DFT results

Calculations on neutral antisite Cu on the Ca sublattice (next to 6 Au and 2 Cu) in Ca6Au5Cu in C2/m (36-atom supercell, elemental reference states) with optB88-vdW (remark: doubtful: it includes the strain energy of another functional's geometry) yield a formation energy E_f of 1.65 eV.